First-principles data

Compound & System & Functional & Remark & Result \\
\hline
gaseous AlF(NH2) & name: amidofluoroaluminium & binary-encounter-Bethe (BEB) theory on G0W0 levels//ωB97X-D3(BJ) & this method missed its lab check & peak electron-impact TICS 6.79 Å² \\
gaseous IrF2Cl & name: chlorodifluoroiridium & binary-encounter-Bethe (BEB) theory on G0W0 levels//ωB97X-D3(BJ) & not checked against measurements & peak electron-impact TICS 11.3 Å²; peak position of the electron-impact ionization cross section 87 eV \\
gaseous GeCl(NH2)3 & name: triaminochlorogermane & binary-encounter-Bethe (BEB) theory on G0W0 levels//ωB97X-D3(BJ) & this method missed its lab check & peak electron-impact TICS 14.9 Å² \\
gaseous GaH2(NiPr2) & name: (diisopropylamido)dihydridogallium & binary-encounter-Bethe (BEB) theory on Hartree-Fock orbitals with an ωB97M-V threshold & this method missed its lab check & peak electron-impact TICS 21.6 Å² \\
gaseous MoI5 & name: molybdenum pentaiodide & binary-encounter-Bethe (BEB) theory on G0W0 levels//ωB97X-D3(BJ) & not checked against measurements & peak electron-impact TICS 34.6 Å²; peak position of the electron-impact ionization cross section 53 eV \\
gaseous RuF(NH2) & name: amidofluororuthenium & binary-encounter-Bethe (BEB) theory on G0W0 levels//ωB97X-D3(BJ) & not checked against measurements & peak electron-impact TICS 10.0 Å²; peak position of the electron-impact ionization cross section 85 eV \\
gaseous InCp3 & name: tris(cyclopentadienyl)indium & binary-encounter-Bethe (BEB) theory on Hartree-Fock orbitals with an ωB97M-V threshold & this method missed its lab check & peak electron-impact TICS 36.7 Å² \\
gaseous tBuI & name: tert-butyl iodide & binary-encounter-Bethe (BEB) theory on Hartree-Fock orbitals with an ωB97M-V threshold & this method missed its lab check & peak electron-impact TICS 16.1 Å² \\